{"formula": "solid Ba(C5Me5)2(thf)2", "case": "molecular solid, C2/c, 4 f.u. per primitive cell", "xc": "rev-vdW-DF2", "remark": "this method missed its lab check on differences between like compounds", "change in zero-point energy on sublimation [kJ/mol]": -5.9}